tetragonal In2 Li1 Na1 Te4 in #82; r2SCAN; volume: 36.1 Å³/atom
tetragonal Ge2 Ni1 Pd2 Ru1 in #115; MS2; density of states within about 0.2 eV of the Fermi level: 0.719 states/eV per atom